Calculated properties

alpha-gallium nitride, Fe_Ga-N_i complex, charge +1, spin 5/2, about C1 symmetry, nucleus: Ga with 4 N at 1.94 to 1.95 Å, 3.16 Å from the atom with the most spin by DD-PBE0 on HSE06 geometries (remark: a state with opposed spins is lower; not HSE06's ground state; the isotropic part lacks core polarization) → isotropic hf interaction constant a of ⁶⁹Ga 6.59 MHz, Ga-69 dipolar hyperfine constant A_dip (A∥ = A_iso + 2A_dip) 0.96 MHz
baddeleyite (zirconia), Ga_Zr-F_i complex, charge -1, spin 1/2, about C1 symmetry, nucleus: Ga with 4 O at 1.90 to 1.97 Å, part of the defect, 3.56 Å from the atom with the most spin by HSE06 (remark: this charge is never the stable one; the isotropic part lacks core polarization) → isotropic hf interaction constant a of ⁶⁹Ga -0.72 MHz, Ga-69 dipolar hyperfine constant A_dip (A∥ = A_iso + 2A_dip) 0.29 MHz
α-Al2O3 (space group R-3c), Ga on Al's site next to Si on Al's site, charge 0, spin 1/2, about C3 symmetry, nucleus: Ga with 3 O at 1.96 Å, part of the defect and with the most spin by HSE06 (remark: this charge is never the stable one; the isotropic part lacks core polarization) → isotropic hf interaction constant a of ⁶⁹Ga 9008 MHz, Ga-69 dipolar hyperfine constant A_dip (A∥ = A_iso + 2A_dip) 6.77 MHz
β-Ga2O3 (space group C2/m), Cl on O's site next to Zn on Ga's site, charge +1, spin 1/2, on the Ga site with 4 O at a mean 1.84 Å and the O site with 3 Ga at a mean 1.91 Å, about C1 symmetry, nucleus: Ga with 4 O at 1.82 to 1.90 Å, 1.9 Å from the atom with the most spin by DD-PBE0 on HSE06 geometries (remark: the isotropic part lacks core polarization) → isotropic hf interaction constant a of ⁶⁹Ga -56.9 MHz, Ga-69 dipolar hyperfine constant A_dip (A∥ = A_iso + 2A_dip) -0.87 MHz
IGZO (space group P2/m), Zn_Ga-V_O complex, Ga and Zn ordered in rows, charge 0, spin 1/2, on the O site with 2 Ga and 2 Zn at a mean 1.99 Å, about Cs symmetry, nucleus: Ga with 5 O at 1.86 to 2.17 Å, 3.35 Å from the atom with the most spin, mean of 2 alike by DD-PBE0 on HSE06 geometries (remark: this charge is never the stable one; the isotropic part lacks core polarization) → isotropic hf interaction constant a of ⁶⁹Ga 29.7 MHz, Ga-69 dipolar hyperfine constant A_dip (A∥ = A_iso + 2A_dip) 0.83 MHz
HfZrO4 (space group Pc), Ga on Hf's site next to Ti on Hf's site, polar orthorhombic phase, Hf and Zr in alternate (001) planes, charge 0, spin 1/2, about C1 symmetry, nucleus: Ga with 4 O at 1.90 to 1.97 Å, part of the defect, 2.81 Å from the atom with the most spin by r2SCAN on HSE06 geometries (remark: a lower, rearranged state exists; the isotropic part lacks core polarization; in a test radical the isotropic part was over 25% off the all-electron value) → isotropic hf interaction constant a of ⁶⁹Ga -9.74 MHz, Ga-69 dipolar hyperfine constant A_dip (A∥ = A_iso + 2A_dip) 0.35 MHz
zinc-blende GaAs (space group F-43m), S on As's site next to a vacancy of Ga, charge -1, spin 1/2, about Cs symmetry, nucleus: Ga with 4 As at 2.44 to 2.47 Å, 2.44 Å from the atom with the most spin, mean of 2 alike by PBEsol on HSE06 geometries (remark: the isotropic part lacks core polarization) → isotropic hf interaction constant a of ⁶⁹Ga -12.0 MHz, Ga-69 dipolar hyperfine constant A_dip (A∥ = A_iso + 2A_dip) 1.73 MHz
zinc-blende gallium phosphide, Si_Ga-V_P complex, charge +1, spin 1/2, about Cs symmetry, nucleus: Ga with 4 P at 2.35 to 2.39 Å, 3.91 Å from the atom with the most spin, mean of 2 alike by r2SCAN on HSE06 geometries (remark: this charge is never the stable one; the isotropic part lacks core polarization; in a test radical the isotropic part was over 25% off the all-electron value) → isotropic hf interaction constant a of ⁶⁹Ga 84.6 MHz, Ga-69 dipolar hyperfine constant A_dip (A∥ = A_iso + 2A_dip) 7.51 MHz